Computed values

| crystal | symmetry | system | functional | remark | maximum zone-center phonon frequency (no LO-TO splitting) [cm-1] |
|---|---|---|---|---|---|
| ZnAg₂GeS₂Te₂ | Fmm2, #42 | lattice fixed to that of Ag₂ZnSnS₂Te₂ | PET-OMAD-S (machine-learned potential) | without LO-TO splitting | 284 |
| ordered In₀.₂₅Ga₀.₅Al₀.₂₅Sb | I4̄, #82 | - | DFT-LDA | without LO-TO splitting | 306 |